Task: estimate the r2SCAN meta-GGA result for Nb₅Ge₂As [I4/mcm, No. 140].
Answer: quadrupole coupling size (As) 47.1 MHz and highest NQR line (As) 23.6 MHz

Task: estimate the r2SCAN meta-GGA result for LaHfN₂ [R3̄m, No. 166].
Answer: quadrupole coupling size (Hf) 650 MHz, highest NQR line (Hf) 139 MHz, field gradient Vzz (N) -0.24 ×10²¹ V/m², field gradient's asymmetry (N) 0.00, quadrupole coupling size (N) 0.119 MHz and highest NQR line (N) 0.089 MHz

Task: estimate the r²SCAN+rVV10 result for C₂H₁₃B₁₁KNO [C2/m, No. 12].
Answer: quadrupole coupling size (O) 8.16 MHz, highest NQR line (O) 2.36 MHz, field gradient Vzz (N) -7.32 ×10²¹ V/m², field gradient's asymmetry (N) 0.56, quadrupole coupling size (N) 3.62 MHz and highest NQR line (N) 3.22 MHz

Q: What does r2SCAN meta-GGA give for La₄Ni₂InB₆ [R3̄m, No. 166]?
A: The quadrupole coupling size (In) is 153 MHz, the highest NQR line (In) is 25.5 MHz, the field gradient Vzz (B) is 0.73 ×10²¹ V/m², the field gradient's asymmetry (B) is 0.18, the quadrupole coupling size (B) is 0.719 MHz and the highest NQR line (B) is 0.361 MHz.

Task: estimate the r²SCAN+rVV10 result for CuZn₂AlTe₄ [I4̄2m, No. 121].
Answer: quadrupole coupling size (Zn) 0.500 MHz, highest NQR line (Zn) 0.150 MHz, field gradient Vzz (Al) 0.035 ×10²¹ V/m², field gradient's asymmetry (Al) 0.00, quadrupole coupling size (Al) 0.125 MHz and highest NQR line (Al) 0.038 MHz

Task: estimate the r2SCAN meta-GGA result for Cs2BaNb2O7 [C2/m].
Answer: quadrupole coupling size (Ba) 10.1 MHz, highest NQR line (Ba) 5.07 MHz, field gradient Vzz (Nb) -11.0 ×10²¹ V/m², field gradient's asymmetry (Nb) 0.14, quadrupole coupling size (Nb) 85.4 MHz and highest NQR line (Nb) 14.2 MHz

Task: estimate the r2SCAN meta-GGA result for SrPd₄As₂ [Cmmm, No. 65].
Answer: quadrupole coupling size (As) 115 MHz and highest NQR line (As) 57.9 MHz

Q: What does r2SCAN meta-GGA give for SrBePF [P4/nmm, No. 129]?
A: The quadrupole coupling size (Be) is 0.024 MHz, the highest NQR line (Be) is 0.012 MHz, the field gradient Vzz (P) is -1.70 ×10²¹ V/m², the field gradient's asymmetry (P) is 0.00, the field gradient Vzz (F) is 2.29 ×10²¹ V/m² and the field gradient's asymmetry (F) is 0.00.

Q: What does r2SCAN meta-GGA give for K₂La₂IrO₇ [R3̄c, No. 167]?
A: The quadrupole coupling size (La) is 70.6 MHz and the highest NQR line (La) is 15.1 MHz.

Q: What does r2SCAN meta-GGA give for LaRuRh₂B [P4/mmm, No. 123]?
A: The quadrupole coupling size (Ru) is 106 MHz, the highest NQR line (Ru) is 31.8 MHz, the field gradient Vzz (Rh) is -6.02 ×10²¹ V/m², the field gradient's asymmetry (Rh) is 0.52, the field gradient Vzz (B) is -0.21 ×10²¹ V/m² and the field gradient's asymmetry (B) is 0.00.

Q: What does r²SCAN+U give for BaCo₂SbF₈ [P1̄, No. 2]?
A: The quadrupole coupling size (Co) is 45.0 MHz, the highest NQR line (Co) is 9.13 MHz, the field gradient Vzz (Sb) is -6.20 ×10²¹ V/m², the field gradient's asymmetry (Sb) is 0.42, the quadrupole coupling size (Sb) is 81.3 MHz and the highest NQR line (Sb) is 23.6 MHz.

Q: What does r²SCAN+rVV10 give for RbAuScTe₃ [P2₁/m, No. 11]?
A: The quadrupole coupling size (Sc) is 9.65 MHz and the highest NQR line (Sc) is 1.97 MHz.

Q: What does r²SCAN+rVV10 give for CuAlP₂S₆ [R3, No. 146]?
A: The quadrupole coupling size (Al) is 0.667 MHz and the highest NQR line (Al) is 0.200 MHz.

Q: What does r2SCAN meta-GGA give for CuIn4 [P4/mmm]?
A: The quadrupole coupling size (In) is 152 MHz and the highest NQR line (In) is 25.0 MHz.

Q: What does r2SCAN meta-GGA give for Sc2Cr2Ge2C [I4/mmm]?
A: The quadrupole coupling size (Cr) is 33.3 MHz, the highest NQR line (Cr) is 16.7 MHz, the field gradient Vzz (Ge) is 1.12 ×10²¹ V/m², the field gradient's asymmetry (Ge) is 0.09, the quadrupole coupling size (Ge) is 5.32 MHz and the highest NQR line (Ge) is 0.885 MHz.

Task: estimate the r2SCAN meta-GGA result for BaPdSn₂ [Cmcm, No. 63].
Answer: quadrupole coupling size (Pd) 41.5 MHz and highest NQR line (Pd) 11.7 MHz

Task: estimate the r2SCAN meta-GGA result for ordered YGa₁.₅Al₁.₅ [R3̄m, No. 166].
Answer: quadrupole coupling size (Al) 3.32 MHz and highest NQR line (Al) 0.950 MHz

Task: estimate the r2SCAN meta-GGA result for ZrGa₃Al₂ [Cmmm, No. 65].
Answer: quadrupole coupling size (Al) 3.52 MHz and highest NQR line (Al) 1.01 MHz

Task: estimate the r²SCAN+rVV10 result for Sn6SbTe3S2 [C2/m].
Answer: quadrupole coupling size (S) 1.66 MHz and highest NQR line (S) 0.925 MHz

Q: What does r2SCAN meta-GGA give for Hf₃NiPdAuAl₃ [P6̄, No. 174]?
A: The quadrupole coupling size (Ni) is 1.34 MHz, the highest NQR line (Ni) is 0.668 MHz, the field gradient Vzz (Pd) is 8.66 ×10²¹ V/m², the field gradient's asymmetry (Pd) is 0.00, the quadrupole coupling size (Pd) is 138 MHz and the highest NQR line (Pd) is 41.5 MHz.

Q: What does r²SCAN+rVV10 give for C7H7ClCuNO [P21/c]?
A: The quadrupole coupling size (Cu) is 31.8 MHz, the highest NQR line (Cu) is 16.4 MHz, the field gradient Vzz (O) is -18.2 ×10²¹ V/m², the field gradient's asymmetry (O) is 0.28, the quadrupole coupling size (O) is 11.2 MHz and the highest NQR line (O) is 3.32 MHz.

Task: estimate the r2SCAN meta-GGA result for KAuO [I4/mmm, No. 139].
Answer: quadrupole coupling size (O) 7.22 MHz and highest NQR line (O) 2.13 MHz

Task: estimate the r2SCAN meta-GGA result for Ti₂CrRu [P4/mmm, No. 123].
Answer: quadrupole coupling size (Cr) 2.97 MHz, highest NQR line (Cr) 1.48 MHz, field gradient Vzz (Ru) 1.15 ×10²¹ V/m², field gradient's asymmetry (Ru) 0.00, quadrupole coupling size (Ru) 12.8 MHz and highest NQR line (Ru) 3.83 MHz

Q: What does r²SCAN+U give for MnAlF5 [Immm]?
A: The quadrupole coupling size (Al) is 3.88 MHz and the highest NQR line (Al) is 1.10 MHz.

Task: estimate the r2SCAN meta-GGA result for SrNi₃Ga₂ [P6/mmm, No. 191].
Answer: quadrupole coupling size (Ni) 0.664 MHz, highest NQR line (Ni) 0.333 MHz, field gradient Vzz (Ga) -7.33 ×10²¹ V/m², field gradient's asymmetry (Ga) 0.00, quadrupole coupling size (Ga) 30.3 MHz and highest NQR line (Ga) 15.2 MHz

Q: What does r2SCAN meta-GGA give for Sr₂MgGe₂O₇ melilite?
A: The quadrupole coupling size (Mg) is 3.83 MHz, the highest NQR line (Mg) is 1.15 MHz, the field gradient Vzz (Ge) is 9.51 ×10²¹ V/m², the field gradient's asymmetry (Ge) is 0.68, the quadrupole coupling size (Ge) is 45.1 MHz and the highest NQR line (Ge) is 7.23 MHz.

Q: What does r2SCAN meta-GGA give for Hf2V2Rh [I4/mmm]?
A: The quadrupole coupling size (V) is 4.08 MHz, the highest NQR line (V) is 0.874 MHz, the field gradient Vzz (Rh) is -5.78 ×10²¹ V/m² and the field gradient's asymmetry (Rh) is 0.08.

Q: What does r²SCAN+rVV10 give for Na₂PtI₆ [R3̄, No. 148]?
A: The quadrupole coupling size (I) is 1311 MHz and the highest NQR line (I) is 393 MHz.

Q: What does r²SCAN+rVV10 give for K₆InS₄Cl [P6₃mc, No. 186]?
A: The quadrupole coupling size (Cl) is 1.44 MHz and the highest NQR line (Cl) is 0.721 MHz.

Q: What does r²SCAN+rVV10 give for CsCaYBr₆ [P3̄1c, No. 163]?
A: The quadrupole coupling size (Ca) is 0.022 MHz, the highest NQR line (Ca) is 0.005 MHz, the field gradient Vzz (Y) is -0.96 ×10²¹ V/m², the field gradient's asymmetry (Y) is 0.00, the field gradient Vzz (Br) is -6.75 ×10²¹ V/m² and the field gradient's asymmetry (Br) is 0.99.

Task: estimate the r2SCAN meta-GGA result for NiAu₂Zn₂ [C2/m, No. 12].
Answer: quadrupole coupling size (Zn) 5.45 MHz and highest NQR line (Zn) 1.58 MHz

Q: What does r²SCAN+rVV10 give for TaVSe₃ [C2/m, No. 12]?
A: The quadrupole coupling size (V) is 4.97 MHz and the highest NQR line (V) is 0.972 MHz.